HSE06 ΔSCF on r2SCAN geometries run on amorphous InGaZnO4 of low density (5.53 g/cm³), In atom (with a share of the trapped electrons; neighbours O at 2.14, 2.18 and 2.22 Å; nearest metal In at 3.05 Å; 4.12 Å from the defect) at interstitial H (charge -1; as a hydroxyl; nearest metals Ga at 2.4 Å, Ga at 2.5 Å, Zn at 2.5 Å, Zn at 2.7 Å and In at 2.9 Å) (remark: not checked against measurements; a learned potential made the glass; metals trap two of the electrons, and in HSE06 such forms are almost never as stable as charge +1; includes a lasting rearrangement of the glass; without the cell's charged background, about 0.2 eV higher per unit of positive charge) finished: E_B(In 3d) − ⟨E_B(In 3d, defect-free film)⟩ = -0.24 eV
transition-state theory on r2SCAN+rVV10 run on methylated amorphous SiO2 (a model of SiOCH), with 2.8 Si-CH3 and 1.4 OH per nm², reaction [C4H12NSi]* + Ru(C6H6)(chd) → [C4H12NSi]Ru(C6H6)* + chd (Ru(C6H6)(chd) = (benzene)(1,3-cyclohexadiene)ruthenium) at a full inhibitor layer of bis(dimethylamino)dimethylsilane (bound by SiMe2(NMe2)2 + H* → SiC4H12N* + C2H7N; 0.7 per nm²), 1.45 nm² cell, gas at 10 Pa (remark: not checked against measurements; from a constrained structure, not a true saddle; one patch of a glass that a learned potential made; the products lie above the transition state; the slab may have a lower form; with estimated vibrations) finished: log10 of the net rate per site in s⁻¹ at 150 °C, ignoring competing reactions = -24.4, log10 of the net rate per site in s⁻¹ at 250 °C, ignoring competing reactions = -19.9, log10 of the net rate per site in s⁻¹ at 350 °C, ignoring competing reactions = -17.0
rev-vdW-DF2//r2SCAN+rVV10 run on bare Ru(0001), reaction C5H7O2* + NH3 → Hacac + NH2* at a full inhibitor layer of acetylacetone (enol) (bound by Hacac → C5H7O2* + ½ H2; 2.5 per nm²), 1.57 nm² cell (remark: r2SCAN+rVV10 missed its lab check on layers' densities and losses) finished: reaction energy from the separated reactants to the adsorbed products = 0.00 eV, overall reaction energy, separated reactants to separated products = 0.85 eV, reaction energy between isolated reactants and isolated products, surface annealed = 0.74 eV, desorption energy E_des of the gas-phase product = 0.86 eV
rev-vdW-DF2 run on Mo(C6H6) on the (110) surface of molybdenum precovered with 10.7 oxygen atoms per nm², 1.12 nm² cell (remark: this method missed its lab check on clean surfaces; the layer has a lower arrangement that the search missed; it binds differently on the clean surface) finished: change in adsorption energy relative to the clean surface (positive = weaker binding) = 0.66 eV